1. amorphous SiO₂ surface bearing 4.1 OH groups per nm², RuO4 adsorbed on a full inhibitor layer of octylphosphonic acid (bound by OctPO3H2 + OH* → PC8H18O3* + H2O; 4.1 per nm²), A = 1.45 nm², P = 10 Pa: transition-state theory on rev-vdW-DF2//r2SCAN+rVV10 (remark: not checked against measurements; one patch of a glass that a learned potential made; the slab has a lower form; with estimated vibrations) log10 θeq of the intact molecule at 250 °C, neglecting reactions -7.4